Calculated properties

According to GGA-PBEsol, a (11-20)-cut slab of InGaPAs (roughly 8 angstroms thick, using the ordered phase's crystallographic axes) has an electron affinity of 3.82 eV.